Calculated properties

Within r2SCAN+rVV10, Ag₂HgBr₃Cl (space group Cm) is found to have an electron band mass of 0.32 m₀.
Within DFT (r2SCAN), Y₄Cu₃In intermetallic (space group Pmm2) is found to have a V_zz(In) of 13.6 ×10²¹ V/m², an In quadrupolar asymmetry parameter η_Q of 0.02, an unsigned quadrupole coupling constant (QCC) of In of 254 MHz and a frequency of the uppermost In NQR line of 42.3 MHz.
Within r2SCAN+rVV10, Ba8AuN2 (space group C2/c) is found to have a first-neighbor distance r(Ba–N) of 2.44 angstrom and a first-neighbor distance r(Ba–Au) of 3.33 angstrom.
Within r2SCAN+rVV10, CaSn₃Se₄ (calcium tin selenide) (space group Pm) is found to have a Sn 5s orbital occupancy per atom of 1.8, an occupied Sn 5s band center relative to the valence band maximum of -6.23 eV, a Sn 5p orbital occupancy per atom of 1.8, a Se 4p orbital occupancy per atom of 4.7 and an occupied Se 4p band center relative to the valence band maximum of -3.24 eV.